Simulation summary

* SnSiO4 (Cmmm): PBEsol+U V/N 9.9 Å³/atom